(101) surface of α-cristobalite SiO2 with a single-silanol density of 4.9 nm⁻², N atom (in C7H13HfN2; bonded to 2 H and Hf; accepting an H bond from O) of the adsorbed product of the step O-Hf(C5H5)(NMe2)2* + NH3 → O-Hf(C5H5)(NH2)(NMe2)* + HNMe2 (earlier: HfCp(NMe2)3 binds at O-H and loses NMe2 as HNMe2), adsorbed at a surface density of 0.61 × 10¹⁴ per cm² by HSE06 ΔSCF on r2SCAN+rVV10 geometries (remark: its lab check passed, but had no case like this; the product may have lower forms) => nitrogen 1s ionisation energy referred to the adsorbate-free surface's vacuum level after calibration against a single measured line 403.82 eV
β-Si3N4(0001) (6.0 NH2/nm², 6.0 NH/nm²), surface N atom (bonded to H and Si, and to Ru of the adsorbate; accepting an H bond from N; level with the adsorbate-free surface's top heavy atom) beside the adsorbed product of the step N-H* + Ru(EtCp)2 → N-Ru(EtCp)* + EtCpH, adsorbed at a surface density of 0.67 × 10¹⁴ per cm² by HSE06 ΔSCF on r2SCAN+rVV10 geometries (remark: its lab check passed, but had no case like this; the product may have lower forms) => nitrogen 1s ionisation energy referred to the adsorbate-free surface's vacuum level after calibration against a single measured line 400.57 eV, binding energy offset of the nitrogen 1s photoemission peak from the substrate's own peak 0.13 eV
AlN(10-10) with one NH2 adsorbed at each top-layer Al site and one H at each top-layer N site, surface N atom (bonded to 2 H and Al, and to Al of the adsorbate; donating 2 H bonds to N; level with the adsorbate-free surface's top heavy atom) beside the adsorbed product of the step N-AlMeCl* + NH3 → N-AlCl(NH2)* + CH4 (earlier: AlMe2Cl monomer binds at N-H and loses Me as CH4), adsorbed at a surface density of 1.08 × 10¹⁴ per cm² by r2SCAN ΔSCF on r2SCAN+rVV10 geometries (remark: its lab check passed, but had no case like this; the product may have lower forms) => nitrogen 1s ionisation energy referred to the adsorbate-free surface's vacuum level after calibration against a single measured line 402.84 eV, binding energy offset of the nitrogen 1s photoemission peak from the substrate's own peak 1.98 eV, N 1s BE shift from the substrate line (initial-state part only) 0.91 eV, screening component of the substrate-referenced nitrogen 1s binding-energy shift 1.07 eV
HfO2 (amorphous) contacted on both sides by TiN(001), N atom (bonded to 6 Ti at 1.97 to 2.46 Å; 2.1 Å from the defect's centre; 4.0 Å into the electrode from the electrode's outer plane) at interstitial O (3.2 Å into the electrode from the electrode's outer plane) in a stack by r2SCAN ΔSCF (remark: atoms' shifts narrowly missed their lab check; one small model of the interface; the stack has a lower, rebuilt form) => Fermi-level-referenced N 1s binding energy (calibrated with one measured line) 396.37 eV, N 1s binding energy shift with respect to the average peak position within the electrode without the defect -0.76 eV
hydroxylated α-Al2O3(0001), with 15.3 bridging OH per nm², N atom (in C6H6N; bonded to H and C, and to 2 Al of the surface; donating 2 H bonds to O) of the adsorbed product of the step OH* + aniline → NHPh* + H2O, coverage 0.73 per nm² by PBEsol ΔSCF on r2SCAN+rVV10 geometries (remark: the product may have lower forms) => nitrogen 1s ionisation energy referred to the adsorbate-free surface's vacuum level after calibration against a single measured line 401.64 eV
amorphous HfO2 with 6.7 OH groups/nm², N atom (bonded to 3 C, and to Hf of the surface) of intact adsorbed NMe3, adsorbed at a surface density of 0.84 × 10¹⁴ per cm² by HSE06 ΔSCF on r2SCAN+rVV10 geometries (remark: its lab check passed, but had no case like this; one small patch, and a learned potential made the glass) => nitrogen 1s ionisation energy referred to the adsorbate-free surface's vacuum level after calibration against a single measured line 404.72 eV
SiO2/4H-SiC structure with polar interfaces, added N atom (bonded to 3 Si at 1.78 to 1.79 Å; 4.0 Å into the 4H-SiC from the interface at the Si face (0001) of 4H-SiC) at a C vacancy with 3 N in place of 3 Si beside it (charge +2; spin moment 1 μB; 3.7 Å into the 4H-SiC from the interface at the Si face (0001) of 4H-SiC) in a stack by r2SCAN ΔSCF on HSE06 geometries (remark: atoms' shifts narrowly missed their lab check; one small model of the interface; the mean of any spin-split line; includes a wider rearrangement of the stack; atoms move off their sites) => N 1s BE (vs. 4H-SiC VBM, calibrated to one measured line) 396.84 eV
Ge(100)-(2×1), with one H on each dimer atom, N atom (in C6H18HfN3; bonded to 2 C and Hf; one of 3 alike) of the adsorbed product of the step Ge-H* + Hf(NMe2)4 → Ge-Hf(NMe2)3* + HNMe2, coverage 0.78 per nm² by PBEsol ΔSCF on r2SCAN+rVV10 geometries (remark: its lab check passed, but had no case like this; the product may have lower forms) => nitrogen 1s ionisation energy referred to the adsorbate-free surface's vacuum level after calibration against a single measured line 403.09 eV
O-precovered Ru(0001) (0.25 ML, hcp sites, 2×2), N atom (bonded to H and 2 C, and to Ru of the surface) of intact adsorbed HNMe2, adsorbed at a surface density of 0.99 × 10¹⁴ per cm² by PBEsol ΔSCF on r2SCAN+rVV10 geometries (remark: its lab check passed, but had no case like this) => N 1s XPS peak position on a Fermi-referenced binding-energy scale calibrated with one measured line 399.80 eV
bare cubic TaN(100), distorted, N atom (bonded to N, and to Ta of the surface) of intact adsorbed N2O, coverage 0.65 per nm² by PBEsol ΔSCF on r2SCAN+rVV10 geometries (remark: its lab check passed, but had no case like this; the thin slab distorts; the surface is metastable, as it has a lower form; the slab is probably too thin, so it may be 0.4 eV off; at best metastable, as a reacted form is lower) => N 1s XPS peak position on a Fermi-referenced binding-energy scale calibrated with one measured line 397.36 eV, binding energy offset of the nitrogen 1s photoemission peak from the substrate's own peak -1.27 eV
bare a-InGaZnO4 surface, N atom (bonded to 2 C and In, and to Ga of the surface) of intact adsorbed In(NMe2)3, adsorbed at a surface density of 0.86 × 10¹⁴ per cm² by r2SCAN ΔSCF on r2SCAN+rVV10 geometries (remark: its lab check passed, but had no case like this; one small patch, and a learned potential made the glass) => nitrogen 1s ionisation energy referred to the adsorbate-free surface's vacuum level after calibration against a single measured line 404.18 eV
bare Si(100) p(2×2) surface with tilted dimers, N atom (in C2H6N; bonded to 2 C, and to Si of the surface) of reacted Sn(NMe2)4 (split into C6H18N3Sn (on Si) and C2H6N (on Si)), adsorbed at a surface density of 0.85 × 10¹⁴ per cm² by HSE06 ΔSCF on r2SCAN+rVV10 geometries (remark: its lab check passed, but had no case like this; other products may be lower) => nitrogen 1s ionisation energy referred to the adsorbate-free surface's vacuum level after calibration against a single measured line 403.50 eV
gaseous tris(dimethylamido)indium (In(NMe2)3), N atom (bonded to 2 C and In; one of 3 alike), single molecule in vacuum by r2SCAN ΔSCF on r2SCAN+rVV10 geometries (remark: its lab check passed, but lacked some of these elements) => N 1s photoelectron peak position on a vacuum-referenced binding-energy scale calibrated with one experimental line 403.22 eV, N 1s binding energy shift relative to N bonded to 3 H in gas-phase NH3 -2.30 eV, initial-state term of ΔEB(N 1s) relative to N attached to 3 H in NH3 gas 0.06 eV, N 1s final-state shift (screening part only) vs. N bonded to 3 H in NH3(g) -2.36 eV
bare (001) surface of C54-TiSi2, N atom (bonded to C and N, and to Ti of the surface) of intact adsorbed benzotriazole, adsorbed at a surface density of 0.64 × 10¹⁴ per cm² by PBEsol ΔSCF on r2SCAN+rVV10 geometries (remark: its lab check passed, but had no case like this; the thin slab distorts; the surface is metastable, as it has a lower form) => N 1s XPS peak position on a Fermi-referenced binding-energy scale calibrated with one measured line 399.22 eV
bare GaN(10-10) surface, surface N atom (bonded to 3 Ga; level with the surface's top heavy atom; one of 6 alike) by r2SCAN ΔSCF on r2SCAN+rVV10 geometries (remark: its lab check passed, but had no case like this) => N 1s photoelectron peak position on a vacuum-referenced binding-energy scale calibrated with one experimental line 400.98 eV, binding energy offset of the nitrogen 1s photoemission peak from the substrate's own peak -0.81 eV, N 1s BE shift from the substrate line (initial-state part only) -0.92 eV, screening component of the substrate-referenced nitrogen 1s binding-energy shift 0.11 eV
bare MgO(100), N atom (in H9NSi3; bonded to 3 Si, and to Mg of the surface) of reacted trisilylamine (rearranged), coverage 0.71 per nm² by HSE06 ΔSCF on r2SCAN+rVV10 geometries (remark: its lab check passed, but had no case like this; other products may be lower) => nitrogen 1s ionisation energy referred to the adsorbate-free surface's vacuum level after calibration against a single measured line 401.32 eV